1. clean p(2×2)-reconstructed Si<sub>0.5</sub>Ge<sub>0.5</sub>(100) surface with asymmetric dimers, surface Si atom (bonded to Si and Ge, and to O of the adsorbate; 0.6 Å below the adsorbate-free surface's top heavy atom) beside reacted O3 (split into 3 × O (on Si)), 0.82 nm⁻² coverage: r2SCAN+rVV10 (remark: one random arrangement of the alloy; other products may be lower) r(Si-Si) 2.34 Å, bond distance R(Si–Ge) 2.40 Å, silicon–oxygen bond distance to the adsorbate 1.62 Å